Calculated properties

According to r2SCAN, an O atom (bonded to 2 Ga and 1 Zn; 2.99 Å from the defect) at an O vacancy (charge 0; the missing O was bonded to 1 In, 2 Ga and 1 Zn; nearest metals Ga at 1.5 Å, Zn at 1.7 Å, Ga at 2.4 Å, In at 2.5 Å and In at 3.5 Å) in amorphous InGaZnO4 (cooled at 270 K/ps) (remark: not checked against measurements; a learned potential made the glass; with the core hole its sign may differ) has an initial-state chemical shift of the O 1s binding energy from its mean in the defect-free film of 0.34 eV and an initial-state O 1s core-level binding energy shift relative to the same atom in the defect-free structure of 0.12 eV.